Simulation summary

BiSbTe3 (P2/m), Pd interstitial, alloy with ordered site occupancies, growth conditions best suited to forming the defect, μ_Pd − μ_Pd(elemental) = -0.87 eV; r²SCAN+rVV10 with HSE06 band edges (remark: an unsure finite-size correction; a lower state may be missing; not checked against measurements); defect formation energy of the +2 charge state for EF at the valence band edge: 1.50 eV; defect formation energy of the 0 charge state for EF at the valence band edge: 1.09 eV; energy of defect formation with the Fermi level at the gap centre: 1.09 eV
α-TeO2, Y on the Te site, each chemical potential set to the energy per atom of the pure element; hybrid DFT (HSE06) (remark: a hybrid suits this metal reservoir poorly; not checked against measurements); defect formation energy of the +3 charge state for EF at the valence band edge: -8.10 eV; defect formation energy of the +2 charge state for EF at the valence band edge: -7.76 eV; defect formation energy of the +1 charge state for EF at the valence band edge: -6.84 eV
Al3YN4 (Cm), Li on the Y site, chemically ordered alloy, elemental reservoirs (Δμi = 0 for all species); hybrid DFT (HSE06) (remark: a hybrid suits this metal reservoir poorly; not checked against measurements); defect formation energy of the +2 charge state for EF at the valence band edge: 1.58 eV; defect formation energy of the +1 charge state for EF at the valence band edge: 2.04 eV; defect formation energy of the -2 charge state for EF at the valence band edge: 7.14 eV
FeSi-type RuSi (P213), interstitial Pd, in the growth that favours it most, with chemical potentials relative to the elements of -0.37 eV for Pd; r²SCAN with HSE06 band edges (remark: an unsure finite-size correction; a lower state may be missing; not checked against measurements); defect formation energy of the 0 charge state for EF at the valence band edge: 5.43 eV; defect formation energy of the -1 charge state for EF at the valence band edge: 5.92 eV; energy of defect formation with the Fermi level at the gap centre: 5.43 eV
ordered Ga0.5Al0.5Sb (P-4m2), Cd on the Al site, ordered alloy, at the chemical-potential limit that minimizes the defect formation energy, μ_Cd = 0 eV and μ_Al = -0.32 eV referenced to the elements; r²SCAN+rVV10 with HSE06 band edges + a hydrogenic model with r²SCAN's band mass (remark: not checked against measurements); defect formation energy of the 0 charge state for EF at the valence band edge: 0.86 eV
InAl3P4 (P-43m), interstitial Ti, an ordered alloy, in the growth that favours it most, with chemical potentials relative to the elements of -1.89 eV for Ti; r²SCAN with HSE06 band edges (remark: a lower state may be missing; the defect may not keep this charge in a larger cell; not checked against measurements); defect formation energy of the -2 charge state for EF at the valence band edge: 9.64 eV
B-Nb2O5, N interstitial, optimal growth conditions for doping, N at -1.03 eV on a chemical-potential scale where the pure element is 0; r²SCAN with HSE06 band edges (remark: a lower state may be missing; not checked against measurements); defect formation energy of the -3 charge state for EF at the valence band edge: 14.66 eV
hexagonal La2O3, Cu on the La site, each chemical potential set to the energy per atom of the pure element; hybrid DFT (HSE06) (remark: a lower state may be missing; a hybrid suits this metal reservoir poorly; not checked against measurements); defect formation energy of the -4 charge state for EF at the valence band edge: 22.69 eV
ordered AlSb0.75As0.25 (P-43m), Co on the Al site, ordered alloy, at the chemical-potential limit that minimizes the defect formation energy, μ_Co = -0.6 eV and μ_Al = -0.47 eV referenced to the elements; r²SCAN+rVV10 with HSE06 band edges (remark: the defect may not keep this charge in a larger cell; not checked against measurements); defect formation energy of the +2 charge state for EF at the valence band edge: 3.07 eV
ordered Mg0.5Zn0.5Se (P-4m2), Pb on the Mg site, ordered alloy, at the chemical-potential limit that minimizes the defect formation energy, μ_Pb = 0 eV and μ_Mg = -1.61 eV referenced to the elements; r²SCAN+rVV10 with HSE06 band edges (remark: not checked against measurements); defect formation energy of the +2 charge state for EF at the valence band edge: -0.60 eV; defect formation energy of the +1 charge state for EF at the valence band edge: 0.00 eV; defect formation energy of the 0 charge state for EF at the valence band edge: 1.21 eV; energy of defect formation with the Fermi level at the gap centre: 1.21 eV
rhombohedral Bi2Te3, Ge on the Te site, site 6c, coordination Bi ×3, Te ×2, d_avg = 3.36 Å, growth conditions minimizing the defect's E_form, μ_Ge − μ_Ge(element) = 0 eV, μ_Te − μ_Te(element) = -0.45 eV; r²SCAN+rVV10 with HSE06 band edges (remark: not checked against measurements); defect formation energy of the +4 charge state for EF at the valence band edge: 0.62 eV; defect formation energy of the +3 charge state for EF at the valence band edge: 0.99 eV; defect formation energy of the +2 charge state for EF at the valence band edge: 1.21 eV; defect formation energy of the +1 charge state for EF at the valence band edge: 1.93 eV; defect formation energy of the 0 charge state for EF at the valence band edge: 1.79 eV; defect formation energy of the -1 charge state for EF at the valence band edge: 2.09 eV
Ga7AlAs8 (F-43m), interstitial W, an ordered alloy, in the growth that favours it most, with chemical potentials relative to the elements of 0 eV for W; r²SCAN with HSE06 band edges (remark: a lower state may be missing; not checked against measurements); defect formation energy of the +3 charge state for EF at the valence band edge: 3.74 eV; defect formation energy of the +2 charge state for EF at the valence band edge: 3.69 eV; defect formation energy of the +1 charge state for EF at the valence band edge: 4.07 eV; defect formation energy of the 0 charge state for EF at the valence band edge: 4.91 eV; energy of defect formation with the Fermi level at the gap centre: 4.81 eV